First-principles data

Calculations on Hg8N4ICl3 (space group P-3m1) with r2SCAN meta-GGA yield a formation energy per atom of 0.1 eV atom⁻¹.

With HSE06 hybrid DFT, we obtain for Mg2HgSeSTe (space group Cm, #8) a formation energy per atom of -1.0 eV atom⁻¹.

With r2SCAN+rVV10, we obtain for NbRb3SeSTe2 (space group Cm, #8) a formation energy per atom of -1.2 eV atom⁻¹.

With DFT (PBEsol), we obtain for Ti2VMoC4 (space group R3m) a formation energy per atom of -0.6 eV atom⁻¹.

With DFT-LDA, we obtain for Cu2Au4Ba3 (space group C2/m, #12) (remark: doubtful: it includes the strain energy of another functional's geometry) a formation energy per atom of -0.4 eV atom⁻¹.

With TM, we obtain for cubic indium oxide (remark: doubtful: it includes the strain energy of another functional's geometry) a formation energy per atom of -1.7 eV atom⁻¹. As measured, In2O3 (Ia-3) has a formation enthalpy of -927.4 kJ/mol (298 K).

With LAK, we obtain for Pd2WHfZr4Si8 (space group Cm, #8) (remark: doubtful: it includes the strain energy of another functional's geometry) a formation energy per atom of -0.5 eV atom⁻¹.

Calculations on Al5CuIr4 (space group P4/mmm, #123) with SevenNet-0 (machine-learned potential) yield a formation energy per atom of -0.8 eV atom⁻¹.

With HSE06 hybrid DFT, we obtain for BaSbAsP (space group Cm, #8) a formation energy per atom of -0.7 eV atom⁻¹.

With optPBE-vdW, we obtain for CdRbSbBr5Cl (space group P1, #1) (remark: doubtful: it relaxed to a cell whose proportions differ from the given one's by over 8%) a formation energy per atom of -1.3 eV atom⁻¹.

Calculations on NaKRb2Cs8As4 (space group Imm2, #44) with DFT (PBEsol) yield a formation energy per atom of -0.3 eV atom⁻¹.

With rVV10, we obtain for a 2D sheet of SnVS4 (space group Pmn2_1, #31) (1 layer) a formation energy per atom of -0.6 eV atom⁻¹.

With r2SCAN+D3(BJ)-ATM, we obtain for Pd18Ta2Cd3Mg (space group I4mm, #107) (remark: doubtful: it includes the strain energy of another functional's geometry) a formation energy per atom of -0.4 eV atom⁻¹.

With vdW-DF3-opt2, we obtain for Au2In2BiSb (space group P-4m2) (remark: doubtful: it includes the strain energy of another functional's geometry) a formation energy per atom of -0.1 eV atom⁻¹.

Calculations on Nb2VS6 (space group Cm) with PET-OMat-S (machine-learned potential) (remark: doubtful: it includes the strain energy of another functional's geometry) yield a formation energy per atom of -1.0 eV atom⁻¹.

With HSE06+D3(BJ), we obtain for a 2D sheet of V2ZrHfS8 (space group C2/m, #12) (1 layer) (remark: doubtful: it includes the strain energy of another functional's geometry) a formation energy per atom of -1.3 eV atom⁻¹.

Calculations on In4CdRh6Mn (space group Cmmm, #65) with r2SCAN meta-GGA yield a formation energy per atom of -0.5 eV atom⁻¹.

Calculations on GaAlV12N2 (space group R-3, #148) with DFT (PBEsol) yield a formation energy per atom of -0.4 eV atom⁻¹.

With DFT (PBEsol), we obtain for CuMg2Ca2Se5 (space group Imm2, #44) a formation energy per atom of -1.2 eV atom⁻¹.

Calculations on RuSrSi3 (space group I4mm, #107) with r2SCAN+SOC (remark: doubtful: it includes the strain energy of another functional's geometry) yield a formation energy per atom of -0.5 eV atom⁻¹.

With HSE06 hybrid DFT, we obtain for IrCs4SO3 (space group Cm, #8) (remark: doubtful: it includes the strain energy of another functional's geometry) a formation energy per atom of -1.0 eV atom⁻¹.

Calculations on Ti2Zr2HfN5 (space group I4mm, #107) with r2SCAN meta-GGA (remark: doubtful: it includes the strain energy of another functional's geometry) yield a formation energy per atom of -1.9 eV atom⁻¹.

Calculations on In2Ni2Ca (space group C2/m, #12) with r2SCAN meta-GGA yield a formation energy per atom of -0.3 eV atom⁻¹.

Calculations on AlY4S6 (space group C2, #5) with r2SCAN meta-GGA yield a formation energy per atom of -2.0 eV atom⁻¹.